Calculated properties

NbTiHfN3 (Imm2, #44) by PBEsol => lattice parameter along the a axis 3.081 Å, unit-cell edge length b 4.360 Å, unit-cell parameter c 9.330 Å, ρ 9.575 g cm⁻³, average nearest-neighbor distance ⟨dNN⟩ 2.156 Å
GeSi5 (I-4m2, #119), (001) in-plane biaxial strain of -1.5% by SevenNet-0 (machine-learned potential) (remark: without LO-TO splitting) => highest optical phonon frequency at Γ 405 cm-1
Cu3Pt2 (P-3m1, #164) by SevenNet-0 (machine-learned potential) => lowest optical phonon frequency at Γ (imaginary shown as negative) 74.58 cm-1
WNb3O8 (P2/m, #10), -3% uniaxial deformation along [010], cell otherwise fixed by PBEsol => average nearest-neighbor distance ⟨dNN⟩ 1.977 Å, distance from oxygen to the closest atom in its first coordination shell 1.946 Å, longest O–neighbour distance in the first coordination sphere 2.058 Å
CaCdZnS3 (P3m1), -1% biaxial strain in the (0001) plane by PBE => lattice parameter along the a axis 4.103 Å, unit-cell parameter c 10.43 Å, ρ 3.430 g cm⁻³, average nearest-neighbor distance ⟨dNN⟩ 2.480 Å, distance from cadmium to the closest atom in its first coordination shell 2.542 Å, longest Cd–neighbour distance in the first coordination sphere 2.548 Å
Ru3Ta (Pm-3m, #221) by PBE => bulk modulus K 279 GPa
InLu2N3 (Immm, #71) by PBE => bulk modulus K 171 GPa
PbSiC2 (P63mc, #186) by PBEsol0 => theoretical minimum direct energy gap 3.100 eV
NiTi7Si8 (Pm, #6), (001) in-plane biaxial strain of -2.25% by PBEsol => longest Ni–neighbour distance in the first coordination sphere 2.462 Å, perpendicular strain ε⊥ along the (001) normal 1.910 %
Co2Ag (P-3m1, #164) by PW91 => net magnetic moment μ 1.12 μB/atom
ReMoSe4, 2D sheet by r²SCAN => electronic density of states near the Fermi level (within about 0.2 eV) 0.463 states/eV per atom
Fe2Co (Cmmm, #65), at the lattice parameters of CoAl2 by PW91 => theoretical electronic band gap 0.00 eV
MoTiZr2Se8 (P2/m, #10), uniaxial strain ε = -4.5% along [010] by vdW-DF-cx (remark: doubtful: the average over energy may be far from the value at the Fermi level itself, and can even change the other way) => electronic density of states near the Fermi level (within about 0.4 eV) 0.463 states/eV per atom
ordered Hf0.25Ti0.75Si (Pmmm, #47), (001) in-plane biaxial strain of -1% by PBE => longest Hf–neighbour distance in the first coordination sphere 2.911 Å, perpendicular strain ε⊥ along the (001) normal 0.888 %
HgNi3C (Pm-3m, #221) by PBE (remark: without LO-TO splitting) => highest optical phonon frequency at Γ 476 cm-1
GeFe2O4 (Fd-3m, #227) by PBE => lattice parameter along the a axis 8.453 Å, ρ 5.462 g cm⁻³, average nearest-neighbor distance ⟨dNN⟩ 1.896 Å, distance from oxygen to the closest atom in its first coordination shell 1.803 Å, longest O–neighbour distance in the first coordination sphere 1.803 Å; vs experiment: a = 8.409 Å (spinel, natural brunogeierite), density 5.55 g/cm³ (spinel)
Si2GeO6 (C222, #21) by r2SCANh => theoretical electronic band gap 6.23 eV
Cd2ZnSeTe2 (P3m1) by revPBE+D3(BJ) => hole eff. mass (directional harmonic avg.) 0.220 m_e, Hill-averaged shear modulus GH 11.95 GPa, isotropic Young's modulus in the Voigt–Reuss–Hill (VRH) scheme 33.17 GPa, elastic tensor component C11 69.88 GPa, elastic tensor component C12 40.26 GPa
ordered Sn0.5Ge2.5N4 (Pm, #6) by r²SCAN (remark: doubtful) => hole eff. mass (directional harmonic avg.) 5.060 m_e
ordered In0.75Ga0.25Se0.75S0.25 (P3m1, #156), (0001) in-plane biaxial strain of -4.5% by PET-OMat-S+D3(BJ) (machine-learned potential) => strain-induced change in total energy 33.07 meV per atom, average of the two in-plane principal stresses (tension taken as positive) -4.636 GPa
InB3N2As2 (R3m), at 4 GPa by PET-OMat-S (machine-learned potential) => V/N 12.3 Å3/atom
Zr4C3N (Pm-3m, #221) by PBEsol => bulk modulus K 246 GPa
Ga3N2Sb (P3m1, #156) by SevenNet-0 (machine-learned potential) (remark: doubtful: the cell is unstable against strain in DFT) => elastic tensor component C44 7.64 GPa, ν (Hill average) 0.346, longitudinal wave speed cL in a polycrystal 3.677 km/s, isotropic aggregate VS 1.782 km/s, Debye temperature ΘD from the average sound velocity 232.4 K
SnAgNi2 (Fm-3m, #225) by WC => theoretical electronic band gap 0.00 eV